{"compound": "Ba3PdIn intermetallic", "space_group": "No. 12", "method": "r2SCAN", "mean Bader basin volume (Ba) [Å³]": 37.4, "mean Bader basin volume (Pd) [Å³]": 34.8, "mean Bader basin volume (In) [Å³]": 56.6}
{"compound": "CaCuZn2 intermetallic", "space_group": "No. 160", "method": "r2SCAN", "electrons per atom (filled shells, Cu 3d)": 9.8, "band centre from the Fermi level (filled shells, Cu 3d) [eV]": -3.21, "electrons per atom (filled shells, Zn 3d)": 10, "band centre from the Fermi level (filled shells, Zn 3d) [eV]": -7.48}
{"compound": "InGa14Al intermetallic", "space_group": "No. 38", "method": "r2SCAN", "resistivity times mean free path along worst axis [×10⁻¹⁶ Ω m²]": 7.80}
{"compound": "magnesium manganese tantalum nitride Mg3MnTa2N6", "space_group": "No. 12", "method": "r2SCAN", "formation energy [eV/atom]": -1.17}
{"compound": "zinc manganese chloride Zn2MnCl6", "space_group": "No. 15", "method": "r2SCAN+U+rVV10", "electron mass (at 9° from the normal to the bc plane) [m_e]": 0.42, "electron mass (along b) [m_e]": 0.53, "electron mass (at 9° from c) [m_e]": 0.60}
{"compound": "Ca2Pt2In3Ga intermetallic", "space_group": "No. 8", "method": "r2SCAN", "wavelength (dip in reflectance) [nm]": 520, "reflectance (dip in reflectance) [%]": 48}
{"compound": "cobalt manganese sulfide Co2MnS4", "space_group": "No. 74", "method": "r2SCAN", "resistivity times mean free path along worst axis [×10⁻¹⁶ Ω m²]": 45.8, "spin polarisation of current [%]": 100}
{"compound": "O3-NaScO2", "space_group": "R-3m", "method": "r2SCAN", "field gradient Vzz (Na) [×10²¹ V/m²]": -0.80, "field gradient's asymmetry (Na)": 0.00, "quadrupole coupling size (Na) [MHz]": 2.02, "highest NQR line (Na) [MHz]": 1.01, "field gradient Vzz (Sc) [×10²¹ V/m²]": 2.49, "field gradient's asymmetry (Sc)": 0.00}
{"compound": "WNi4Ir intermetallic", "space_group": "No. 216", "method": "r2SCAN", "states at the Fermi level per eV per atom of its element (W 5d)": 0.70, "states at the Fermi level per eV per atom of its element (Ni 3d)": 0.78, "states at the Fermi level per eV per atom of its element (Ir 5d)": 0.87}
{"compound": "La2AgAu intermetallic", "space_group": "No. 26", "method": "r2SCAN", "permittivity at 633 nm (ε1)": -8.1, "permittivity at 633 nm (ε2)": 13}
{"compound": "BaCuO2Cl", "space_group": "No. 63", "method": "r2SCAN", "volume [Å³/atom]": 20.6}
{"compound": "V4GeC2", "space_group": "R-3m", "method": "r2SCAN", "states at the Fermi level [per eV per atom]": 0.63}
{"compound": "AuSb3S", "space_group": "No. 11", "method": "r2SCAN+rVV10", "electrons per atom (filled shells, Au 5d)": 9.5, "band centre from the Fermi level (filled shells, Au 5d) [eV]": -5.63, "electrons per atom (filled shells, Sb 5s)": 1.8, "band centre from the Fermi level (filled shells, Sb 5s) [eV]": -9.26, "electrons per atom (filled shells, Sb 5p)": 3.1, "band centre from the Fermi level (filled shells, Sb 5p) [eV]": -3.57}
{"compound": "Pb2MnPaS5", "space_group": "Cmc21", "method": "r2SCAN", "volume [Å³/atom]": 25.0}
{"compound": "NiVSbO6", "space_group": "P-31c", "method": "r2SCAN+U", "sizes of spin moments (with spin-orbit coupling, Ni) [μB]": 1.74}
{"compound": "CsIr(SO4)2", "space_group": "No. 12", "method": "r2SCAN", "electron density of states mass [m_e]": 7.1, "effective density of conduction states at 300 K [per cm³]": 4.7e+20, "distance to the next conduction band [eV]": 0.48, "hole mass [m_e]": 2.9, "hole density of states mass [m_e]": 8.9, "effective density of valence states at 300 K [per cm³]": 6.6e+20}
{"compound": "copper cobalt aluminum selenide CuCoAlSe4", "space_group": "No. 91", "method": "r2SCAN", "magnetic moment [μB/atom]": 0.00}
{"compound": "La2SeF4", "space_group": "No. 166", "method": "r2SCAN", "volume [Å³/atom]": 16.8}
{"compound": "calcium protactinium plutonium oxide Ca2PaPuO8", "space_group": "No. 65", "method": "r2SCAN", "sizes of spin moments (with spin-orbit coupling, Pu) [μB]": 0.99, "net spin moment (with spin-orbit coupling) [μB per formula unit]": 0.95}
{"compound": "SrCaRu intermetallic", "space_group": "No. 12", "method": "r2SCAN+rVV10", "bulk modulus [GPa]": 27}
{"compound": "CmNi2Pt3", "space_group": "No. 191", "method": "r2SCAN", "sizes of spin moments (with spin-orbit coupling, Cm) [μB]": 6.67, "net spin moment (with spin-orbit coupling) [μB per formula unit]": 6.72}
{"compound": "praseodymium tin iodide Pr2SnI2", "space_group": "No. 164", "method": "HSE06", "remark": "4f levels left out", "calculated least direct gap [eV]": 0.57}
{"compound": "Li2Ca intermetallic", "space_group": "No. 227", "method": "r2SCAN", "interband ε2 (3 eV)": 0.87, "interband ε2 (5 eV)": 0.42}
{"compound": "calcium rhenium oxide CaReO4", "space_group": "No. 60", "method": "r2SCAN", "formation energy [eV/atom]": -2.36}
{"compound": "cerium palladium antimonide CePdSb", "space_group": "No. 194", "method": "HSE06", "calculated band gap [eV]": 0.00}
{"compound": "C28H26CuN4O6", "space_group": "No. 2", "method": "r2SCAN+rVV10", "nearest neighbours (N–H) [Å]": 1.02, "nearest neighbours (H–C) [Å]": 1.08, "nearest neighbours (C–O) [Å]": 1.22, "nearest neighbours (N–C) [Å]": 1.35, "nearest neighbours (C–C) [Å]": 1.37, "nearest neighbours (Cu–O) [Å]": 1.93}
{"compound": "C2H5CuINS", "space_group": "P31c", "method": "r2SCAN+rVV10", "electron effective mass [m_e]": 1.10}
{"compound": "La3Sn2", "space_group": "P4/mbm", "method": "r2SCAN", "plasma frequency [eV]": 1.27, "rms Fermi velocity [×10⁵ m/s]": 2.21, "resistivity times mean free path [×10⁻¹⁶ Ω m²]": 77.0, "lowest plasma frequency [eV]": 1.15, "highest plasma frequency [eV]": 1.32, "resistivity times mean free path along best axis [×10⁻¹⁶ Ω m²]": 74.6}
{"compound": "Ca8Rh3Pt2 intermetallic", "space_group": "No. 65", "method": "r2SCAN", "states at the Fermi level per eV per atom of its element (Ca 3d)": 0.38, "states at the Fermi level per eV per atom of its element (Rh 4d)": 0.46, "states at the Fermi level per eV per atom of its element (Pt 5d)": 0.069}
{"compound": "Hg2CdSe2S", "space_group": "No. 36", "method": "r2SCAN+rVV10", "elastic constant (C11) [GPa]": 74.7, "elastic constant (C12) [GPa]": 50.2, "elastic constant (C13) [GPa]": 41.5, "elastic constant (C22) [GPa]": 74.4, "elastic constant (C23) [GPa]": 41.9, "elastic constant (C33) [GPa]": 86.6}
{"compound": "LaSc5 intermetallic", "space_group": "No. 155", "method": "r2SCAN", "field gradient Vzz (La) [×10²¹ V/m²]": 0.39, "field gradient's asymmetry (La)": 0.00, "quadrupole coupling size (La) [MHz]": 1.92, "highest NQR line (La) [MHz]": 0.412}
{"compound": "Pd8Sb2Se", "space_group": "No. 12", "method": "r2SCAN", "mean Bader basin volume (Pd) [Å³]": 16.7, "mean Bader basin volume (Sb) [Å³]": 17.0, "mean Bader basin volume (Se) [Å³]": 16.2}